DFT results

Task: estimate the DFT-r2SCAN result for the 197Au nuclear gamma resonance (NGR) spectrum of Cu2Au2Sb (P4/mbm).
Answer: quadrupole splitting (Au) 1.18 mm/s, field gradient Vzz (Au) 10.3 ×10²¹ V/m² and field gradient's asymmetry (Au) 0.74

Q: What does DFT-r2SCAN give for Sr4IrPd (C2/c)?
A: The field gradient Vzz (Ir) is -19.5 ×10²¹ V/m², the field gradient's asymmetry (Ir) is 0.34, the quadrupole coupling size (Ir) is 385 MHz and the highest NQR line (Ir) is 196 MHz.

Task: estimate the r²SCAN+rVV10 result for glassy S35Sb37Se28.
Answer: mean coordination 2.430

Q: What does DFT-HSE06 give for the point defect Ni_{Si} in glassy Si–N (42.9 at.% Si and 57.1 at.% N) (average over sites) (remark: this method missed its lab check in oxides; a learned potential made the glass)?
A: The vertical level above valence band (charge -1 to -2) is 2.41 eV, the vertical level below conduction band (charge -1 to -2) is 1.80 eV, the vertical level above valence band (charge -2 to -1) is 1.00 eV, the vertical level below conduction band (charge -2 to -1) is 3.31 eV, the vertical level above valence band (charge -3 to -2) is 2.51 eV and the vertical level below conduction band (charge -3 to -2) is 1.65 eV.